compound  symmetry  functional  formation energy per atom [eV per atom]  experiment
triclinic KMnO8W2  P-1, #2  r²SCAN  -2.29  -
monoclinic AsBeGeP  Cc, #9  r²SCAN  -0.29  -
Na8GdGa6Ge5O24(CH4)(BH4)  P2  r²SCAN  -1.70  -
orthorhombic lithium manganese phosphate  Cmcm, #63  r²SCAN+U  -2.52  -
tetragonal C5N4Ta4Zr5  I4/mmm, #139  r²SCAN  -1.25  -
triclinic AsK5Mo4O16  P-1, #2  r²SCAN  -2.15  -
tetragonal Hf2LaOs2  I4/mmm, #139  r²SCAN  -0.39  -
α-As2Te3  C2/m  r²SCAN+D4  0.00  formation enthalpy = -9 kcal/mol (298 K)
rhombohedral Mg3Mn3O16V4  R32, #155  r²SCAN+U  -2.52  -
orthorhombic CdLi2SiTe4  Pmn2_1, #31  HSE06+D3  -0.59  -
Al18AsN17  I-42d  r²SCAN  -1.46  -
monoclinic Hf2PSi7Zr2  C2/m, #12  r²SCAN  -0.63  -
marcasite sodium superoxide  -  r²SCAN  -0.86  NaO2 (Fm-3m): formation enthalpy = -259.2 kJ/mol (298 K)
tetragonal AlCuHg2Te4  I-4, #82  r²SCAN+rVV10  -0.28  -
monoclinic Cd3O9PbSi2  P2_1/c, #14  r²SCAN  -1.93  -
CuO  P-1  r²SCAN+U+rVV10  -0.74  CuO (monoclinic, C2/c): formation enthalpy = -155.2 kJ/mol (298 K)